Formula; Space group; Method; Remark; Mixing energy relative to InGaTe2 and InGaSe2 in the P2/m structure [meV/atom]
In3Ga3TeSe5; Pm; TPSS; doubtful: it includes the strain energy of another functional's geometry; 11.14
In3Ga3Te5Se; Pm, monoclinic; TPSS; doubtful: it includes the strain energy of another functional's geometry; 9.893
InGaTeSe; P2/m, monoclinic; DFT-PBE; doubtful: the cell and its end members may not have kept one structure; 27.27